Calculated properties

A (110) slab of Zr4ZnIn [C2/m] (7.2 Å film) was studied in r2SCAN meta-GGA, where its surface energy γ equals 1.54 J m-2.
Within MACE-MPA-0 (machine-learned potential), a (010) slab of Ru3CuAl8 [Immm] (4.2 Å film) is found to have a surface energy γ of 1.59 J m-2.
A (101) slab of V2MoRu3 [P4/mmm] (11.1 Å film) was studied in HSE06 hybrid DFT (remark: doubtful: it includes the strain energy of another functional's geometry), where its surface energy γ equals 2.27 J m-2.
Within DFT (PBEsol), a (11-20) slab of PtAu3 [P-6m2] (4.2 Å film) is found to have a surface energy γ of 1.52 J m-2.
Within DFT-LDA, a (10-11) slab of CaZn2P2 [P-3m1] (12.3 Å film) (remark: doubtful: it includes the strain energy of another functional's geometry) is found to have a surface energy γ of 1.10 J m-2.
Within DFT (PBEsol), a (001) slab of Ni4Au2Si7 [C2/m] (14.9 Å film) is found to have a surface energy γ of 2.02 J m-2.
A (101) slab of ScTiAg4 [P4/mmm] (12.8 Å film) was studied in HSE06 hybrid DFT (remark: doubtful: it includes the strain energy of another functional's geometry), where its surface energy γ equals 1.45 J m-2.
A (001) slab of YbPtGe [Pnma] (14.9 Å film) was studied in SevenNet-0 (machine-learned potential), where its surface energy γ equals 1.05 J m-2.
The (11-20) surface of FeCo3Pd2 [P-3m1] (7.8 Å film) was studied in EAM (force field), where its surface energy γ equals 1.88 J m-2.
Within DFT (PBEsol), a (110) slab of pyrite-type GeN2 (5.0 Å film) is found to have a surface energy γ of 2.38 J m-2.
A (100) slab of Ba4Bi2O [I4mm] (13.0 Å film) was studied in SevenNet-0 (machine-learned potential), where its surface energy γ equals 0.33 J m-2.
A (100) slab of Ti3PdAl2 [Cmmm] (7.6 Å film) was studied in r2SCAN meta-GGA, where its surface energy γ equals 1.92 J m-2.
Within DFT (PBEsol), the (11-20) surface of Ru3RhPt2 [P3m1] (8.1 Å film) is found to have a surface energy γ of 3.14 J m-2.
The (001) surface of V2Mo5 [C2/m] (6.8 Å film) was studied in PET-OMAD-S (machine-learned potential), where its surface energy γ equals 3.42 J m-2.
Within MACE-MPA-0 (machine-learned potential), a (001) slab of Mg4In4Sn [I4/mmm] (6.6 Å film) is found to have a surface energy γ of 0.51 J m-2.
Within HISS, a (001) slab of FeAlGe [P4/nmm] (5.5 Å film) (remark: doubtful: it includes the strain energy of another functional's geometry) is found to have a surface energy γ of 1.57 J m-2.